DFT results

Crystal & Space group & Method & Remark & Magnetic moment [μ_B/atom] \\
\hline
ZrNiSb & #62 & r2SCAN & - & 0.00 \\
GeSi7 & #215 & optB86b-vdW & - & 0.00 \\
Rb5NdO4 & Pmmn & r2SCAN & 4f moments left out & 0.00 \\
Zr2Co21B6 & Fm-3m & r2SCAN & the magnetic order is undecided & 0.95 \\
MnCo5 & #164 & r2SCAN & - & 2.14 \\
NaLa2IrO6 & P21/c & r2SCAN & the magnetic order is undecided & 0.20 \\
Ba8SrAg6 & #148 & r2SCAN & the magnetic order is undecided & 0.06 \\
WMo7 & #123 & r2SCAN & - & 0.00 \\